First-principles data

Calculations on MnPd14Ga (P4/mmm) with r²SCAN yield a max. atomic-sphere spin moment ms of 4.19 Bohr magnetons. With r²SCAN, we obtain for Ti3Ga2O (P4132) a ⟨q_Bader⟩(Ti) of 1.09 e, a ⟨q_Bader⟩(Ga) of -0.90 e and a ⟨q_Bader⟩(O) of -1.47 e. With r2SCAN+U, we obtain for SrMn(PO4)2 (C2/m) a Néel temperature of 2.9 K, a MFA critical temperature Tc of 18 K and a paramagnetic Curie temperature θp of -21 K. Calculations on Ag2Mn2TaS6 (C2/m) with r²SCAN yield a bare plasma frequency ωpl of 1.05 eV, a root-mean-square Fermi velocity of 1.99 ×10⁵ m/s, an electrical resistivity times electron MFP of 96.5 ×10⁻¹⁶ Ω m², an ωp,min of 0.59 eV, a largest intraband plasma frequency of 1.41 eV and a resistivity × MFP along the best axis of 60.2 ×10⁻¹⁶ Ω m². Calculations on CaFeIrP2 (I-4m2) with r²SCAN yield an electric field gradient (EFG) Vzz at calcium nuclei of -1.45 ×10²¹ V/m², a quadrupole asymmetry parameter for calcium of 0.00, an unsigned quadrupole coupling constant (QCC) of Ca of 1.43 MHz, a highest Ca NQR frequency of 0.307 MHz, an electric field gradient (EFG) Vzz at iron nuclei of 2.50 ×10²¹ V/m² and a quadrupole asymmetry parameter for iron of 0.17. With r²SCAN, we obtain for Ti2PtCu2AuZn2 (P-4m2) a number of 3d electrons per titanium atom in filled states of 3.1, a Ti 3d-band center vs. EF (occupied states) of -2.12 eV, a number of 5d electrons per platinum atom in filled states of 9.0, a Pt 5d-band center vs. EF (occupied states) of -4.04 eV, a number of 3d electrons per copper atom in filled states of 9.7 and a Cu 3d-band center vs. EF (occupied states) of -3.18 eV. With r²SCAN, we obtain for KGdW2O8 (C2/c) an energy above the hull (EAH) of 0.0 meV/atom, a cohesive energy of 6.38 eV per atom, a calculated density of 7.14 g cm⁻³ and a formation energy per atom including spin-orbit coupling of -2.745 eV per atom. Experimentally, it has a density of 7.3 g/cm³ (monoclinic). Calculations on Ca2N2S (C2/c) with r²SCAN yield a volume of 17.4 Å3/atom. With r²SCAN, we obtain for Bi2CuNbO6 (P21/c) a formation energy per atom of -1.69 eV per atom. Calculations on HfPdAuIn (F-43m) with r²SCAN yield a number of 5s electrons per indium atom in filled states of 1.1, an In 5s-band center vs. EF (occupied states) of -6.69 eV, a number of 5p electrons per indium atom in filled states of 2.6 and an In 5p-band center vs. EF (occupied states) of -3.53 eV. Calculations on PdZn3 (I4/mmm) with r²SCAN yield an electric field gradient (EFG) Vzz at palladium nuclei of -0.99 ×10²¹ V/m², a quadrupole asymmetry parameter for palladium of 0.00, an unsigned quadrupole coupling constant (QCC) of Pd of 15.8 MHz and a highest Pd NQR frequency of 4.74 MHz. With r²SCAN, we obtain for LaMgAu4Zn2 (R-3m) a bare plasma frequency ωpl of 5.46 eV, a root-mean-square Fermi velocity of 7.46 ×10⁵ m/s, an electrical resistivity times electron MFP of 13.2 ×10⁻¹⁶ Ω m², an ωp,min of 3.42 eV, a largest intraband plasma frequency of 6.24 eV and a resistivity × MFP along the best axis of 10.4 ×10⁻¹⁶ Ω m². Calculations on BeP2 (C2/c) with r2SCAN + spin-orbit coupling yield a valence-band spin splitting Δv of 0.00 meV, a coefficient α of the SOC-induced valence-band spin splitting of 0.00 eV Å, an energy separation of the spin-split conduction bands of 0.00 meV and a CB spin-splitting coefficient α of 0.00 eV Å. With r²SCAN, we obtain for Y4NiIn (F-43m) an absorption cross section per unit volume of a small sphere in water from 400 to 700 nm of 17 μm²/μm³ and an absorption cross section per unit volume of a small sphere in water from 700 to 1350 nm of 5.7 μm²/μm³. Calculations on La5NiGe3 (P63/mcm) with r²SCAN yield an absorption cross section per unit volume of a small sphere in water from 400 to 700 nm of 15 μm²/μm³ and an absorption cross section per unit volume of a small sphere in water from 700 to 1350 nm of 5.5 μm²/μm³. Calculations on AcMn3Ga4O12 (Im-3) with r2SCAN+U yield an average electron effective mass of 7.20 m_e. Calculations on K3NaIn2Br6 (C2/m) with r2SCAN + spin-orbit coupling yield a r2SCAN gap with SOC of 3.11 eV. With r²SCAN, we obtain for LuAuSi (P-6m2) a CIELAB lightness of 81, a color coordinate a* of -4, a b* of 7 and a CIE 1976 a,b chroma of 8. With r2SCAN+rVV10, we obtain for Rb2SnBr6 (I4/m) a volume of 33.0 Å3/atom. With r²SCAN, we obtain for RbNb(AsO4)2 (C2/m) a volume of 16.8 Å3/atom. Calculations on C11H14ClNO3S (P-1) with r2SCAN+rVV10 yield a formation energy per atom of -0.26 eV per atom. With r2SCAN+U, we obtain for Ba2Ti13O22 (P21) a magnetic moment per atom of 0.00 μB per atom. Calculations on Na2PbHf3O8 (R3m) with r2SCAN + spin-orbit coupling yield a valence-band spin splitting Δv of 9 meV and an energy separation of the spin-split conduction bands of 0.00 meV. With r²SCAN, we obtain for CuZnAl (P21/m) a formation energy per atom of -0.10 eV per atom. Calculations on Tl2RuBr6 (C2/m) with r2SCAN+rVV10 yield a formation energy per atom of -0.68 eV per atom. With r²SCAN, we obtain for the 119Sn Mössbauer spectrum of Mg2Ni2Sn (Immm) an isomeric shift of Sn referred to CaSnO3 or SnO2 of 1.79 mm/s, a Sn quadrupole splitting of -2.23 mm/s, an electric field gradient (EFG) Vzz at tin nuclei of 25.0 ×10²¹ V/m² and a quadrupole asymmetry parameter for tin of 0.68. Calculations on Rb2GdF6 (P-62m) with HSE yield a computed electronic band gap of 0.00 eV. With r2SCAN shifted to the HSE06 gap, we obtain for Tl2RuW3O12 (C2/m) a computed absorption threshold measured from the band-gap energy of 0.29 eV, a direct absorption edge (α = 10 μm⁻¹) of 3.14 eV, a direct optical absorption coefficient α at λ = 589 nm of 0.76 per μm and a photovoltaic efficiency limit of a 0.5 μm film from direct optical transitions of 19.2 %. Calculations on La2Rh6Sb (C2/m) with r²SCAN yield an interband imaginary permittivity ε″ at 3 eV of 11 and an interband imaginary permittivity ε″ at 5 eV of 9.7. Calculations on Pd3BiP (Pnma) with r²SCAN yield an average Bader volume per Pd atom of 17.0 Å³, an average Bader volume per Bi atom of 23.0 Å³ and an average Bader volume per P atom of 13.7 Å³. Calculations on Sr2LaPd (Cmcm) with r²SCAN yield an unsigned quadrupole coupling constant (QCC) of La of 17.3 MHz, a highest La NQR frequency of 3.39 MHz, an electric field gradient (EFG) Vzz at palladium nuclei of -15.0 ×10²¹ V/m², a quadrupole asymmetry parameter for palladium of 0.43, an unsigned quadrupole coupling constant (QCC) of Pd of 240 MHz and a highest Pd NQR frequency of 69.7 MHz. Calculations on In2Te2Se (Cc) with r2SCAN+rVV10 yield a number of 5s electrons per indium atom in filled states of 1.1, an occupied In 5s band centre relative to the VBM of -5.86 eV, a number of 5p electrons per indium atom in filled states of 1.7, a number of 5s electrons per tellurium atom in filled states of 1.7, an occupied Te 5s band centre relative to the VBM of -10.81 eV and a number of 5p electrons per tellurium atom in filled states of 4.3.